Simulation summary

Task: estimate the LAK result for Ga4AlAsSb4 [R3m] (remark: doubtful: it includes the strain energy of another functional's geometry).
Answer: formation enthalpy -0.28 eV atom⁻¹

Task: estimate the r2SCAN+rVV10 result for triclinic Pb2CdO2BrCl [P-1, No. 2].
Answer: formation enthalpy -1.40 eV atom⁻¹

Task: estimate the PET-MAD-S 1.6 (machine-learned potential) result for Li2HgHF6 [C2/m].
Answer: formation enthalpy -2.13 eV atom⁻¹

Q: What does r2SCAN meta-GGA give for orthorhombic B7N4P3 [Imm2, No. 44]?
A: The formation enthalpy is -0.46 eV atom⁻¹.

Q: What does r2SCAN meta-GGA give for orthorhombic CuBSSe [I212121, No. 24]?
A: The formation enthalpy is -0.32 eV atom⁻¹.

Task: estimate the DFT (PBEsol) result for hexagonal CsLaTe2 (cesium lanthanum telluride) [P63/mmc, No. 194].
Answer: formation enthalpy -1.47 eV atom⁻¹

Task: estimate the r2SCAN meta-GGA result for tetragonal TmFe2Si2 (thulium iron silicide) [I4/mmm, No. 139] (remark: doubtful).
Answer: formation enthalpy -0.47 eV atom⁻¹

Task: estimate the PET-OMAD-S (machine-learned potential) result for Sc2MoGa5 [I4mm].
Answer: formation enthalpy -0.44 eV atom⁻¹

Q: What does r2SCAN+D3(BJ) give for Ti6NO [P-31c] (remark: doubtful: it includes the strain energy of another functional's geometry)?
A: The formation enthalpy is -1.34 eV atom⁻¹.

Task: estimate the DFT-LDA result for Li4Si2Se5S [Cm].
Answer: formation enthalpy -0.95 eV atom⁻¹

Task: estimate the r2SCAN+SOC result for orthorhombic TiSbTe [Immm, No. 71] (remark: doubtful: it includes the strain energy of another functional's geometry).
Answer: formation enthalpy -0.59 eV atom⁻¹

Task: estimate the rev-vdW-DF2 result for monoclinic NbSn2ReSe8 (niobium tin rhenium selenide) [Cm, No. 8].
Answer: formation enthalpy -0.28 eV atom⁻¹

Q: What does r2SCAN meta-GGA give for NbRuP [Pnma]?
A: The formation enthalpy is -0.93 eV atom⁻¹.

Task: estimate the DFT-LDA result for rhombohedral LaNiAl4Ge2 (lanthanum nickel aluminum germanide) [R-3m, No. 166] (remark: doubtful: it includes the strain energy of another functional's geometry).
Answer: formation enthalpy -0.51 eV atom⁻¹

Task: estimate the rev-vdW-DF2 result for cubic Ba2MgH6 (barium magnesium hydride) [Fm-3m, No. 225] (remark: doubtful: it includes the strain energy of another functional's geometry).
Answer: formation enthalpy -0.51 eV atom⁻¹

Q: What does MACE-MPA-0 (machine-learned potential) give for tetragonal intermetallic Zr4CrZn3 [P4/mmm, No. 123]?
A: The formation enthalpy is -0.17 eV atom⁻¹.

Task: estimate the HSE06 hybrid DFT result for orthorhombic BeCd2O3 (beryllium cadmium oxide) [Cmc21, No. 36].
Answer: formation enthalpy -1.59 eV atom⁻¹

Q: What does MACE-MPA-0 (machine-learned potential) give for monoclinic ZrSi2O6 [C2/c, No. 15]?
A: The formation enthalpy is -3.14 eV atom⁻¹.

Task: estimate the AM05 result for BaSb2B2O7 [R32] (remark: doubtful: it includes the strain energy of another functional's geometry).
Answer: formation enthalpy -2.08 eV atom⁻¹

Task: estimate the r2SCAN meta-GGA result for AlB2-type terbium diboride (remark: doubtful: it includes the strain energy of another functional's geometry).
Answer: formation enthalpy -0.64 eV atom⁻¹

Q: What does r2SCAN+D3(BJ)-ATM give for a 2D sheet of trigonal Li2RuBr6 (lithium ruthenium bromide) [P-31m, No. 162] (1 layer)?
A: The formation enthalpy is -1.12 eV atom⁻¹.

Q: What does r2SCAN meta-GGA give for monoclinic LaRuSi2 (lanthanum ruthenium silicide) [P21/m, No. 11]?
A: The formation enthalpy is -0.88 eV atom⁻¹.

Task: estimate the r2SCAN+rVV10 result for TaIrCo [P63/mmc].
Answer: formation enthalpy -0.43 eV atom⁻¹

Task: estimate the PET-OMat-S+D3(BJ) (machine-learned potential) result for monoclinic Mg2Zn2Te3Se [Pm, No. 6].
Answer: formation enthalpy -0.66 eV atom⁻¹

Q: What does MACE-MPA-0 (machine-learned potential) give for orthorhombic intermetallic Mg8Ag2In [Imm2, No. 44]?
A: The formation enthalpy is -0.09 eV atom⁻¹.

Q: What does DFT (PBEsol) give for YAgS2 [C2/m]?
A: The formation enthalpy is -1.38 eV atom⁻¹.

Q: What does PET-OMat-S (machine-learned potential) give for orthorhombic intermetallic IrCo [Pnma, No. 62]?
A: The formation enthalpy is 0.01 eV atom⁻¹.

Task: estimate the RPA@r2SCAN result for cubic Y3AlN4 (yttrium aluminum nitride) [Pm-3m, No. 221].
Answer: formation enthalpy -1.52 eV atom⁻¹

Task: estimate the BEEF-vdW result for Ta4GaC3 [P63/mmc] (remark: doubtful: it includes the strain energy of another functional's geometry).
Answer: formation enthalpy -0.60 eV atom⁻¹

Task: estimate the PET-MAD-S 1.6 (machine-learned potential) result for BaRa2Al3Si3H3 [R3].
Answer: formation enthalpy -0.44 eV atom⁻¹

Q: What does WC give for tetragonal intermetallic Ba2In5Al2Ga [P-4m2, No. 115] (remark: doubtful: it includes the strain energy of another functional's geometry)?
A: The formation enthalpy is -0.40 eV atom⁻¹.

In experiments on AuAl (β), the formation enthalpy is -77.4 kJ/mol, or -0.401 eV/atom.
Q: What does WC give for tetragonal intermetallic AuAl [P4/nmm, No. 129]?
A: The formation enthalpy is -0.43 eV atom⁻¹.